When Na$_{2}$LiAg$_{2}$F$_{5}$ in Imm2 (pressurized to 12 GPa) is calculated with DFT (PBE), the volume is 11.4 Å³ per atom.
When Li$_{2}$WCr$_{3}$O$_{8}$ in Cmc2$_{1}$ is calculated with PBE+U, the volume is 10.6 Å³ per atom.